Calculated properties

CHCHCHCO* dissociation to CCHCHCO* + H* at the (0001) surface of ruthenium by RPBE//rev-vdW-DF2 => activation barrier from the adsorbed reactant 0.28 eV
MoF₅(ads) → MoF₄(ads) + F(ads) on Mo(110) at a B precoverage of 23.2 nm⁻², 1.12 nm² cell by optB88-vdW//rev-vdW-DF2 (remark: the same calculation in rev-vdW-DF2 missed its lab check on clean surfaces' barriers; a ligand has nearly left the adsorbed molecule; the saddle has no imaginary mode on a rigid slab) => activation barrier from the adsorbed reactant 0.02 eV